Computed values

We ran binary-encounter-Bethe (BEB) theory on G0W0 levels//ωB97X-D3(BJ) on gaseous Ge(hmds) (name: (bis(trimethylsilyl)amido)germanium) (remark: not checked against measurements) and found that its electron energy at the ionization cross section maximum is 66 eV.
We ran binary-encounter-Bethe (BEB) theory on G0W0 levels//ωB97X-D3(BJ) on gaseous GeMe3Cl (name: chlorotrimethylgermane) (remark: not checked against measurements) and found that its electron energy at the ionization cross section maximum is 68 eV.
When gaseous AlCpCl (name: chloro(cyclopentadienyl)aluminium) is calculated with binary-encounter-Bethe (BEB) theory on G0W0 levels//ωB97X-D3(BJ) (remark: not checked against measurements), the electron energy at the ionization cross section maximum is 66 eV.
When gaseous GeHMe (name: hydrido(methyl)germanium) is calculated with binary-encounter-Bethe (BEB) theory on G0W0 levels//ωB97X-D3(BJ) (remark: not checked against measurements), the electron energy at the ionization cross section maximum is 58 eV.